Simulation summary

Within r2SCAN+rVV10, the (110) facet of K2 S5 Sn2 (C2/c) is found to have an ionisation energy I at the semilocal level of 5.20 eV and an electron affinity χ from a semilocal functional of 3.25 eV.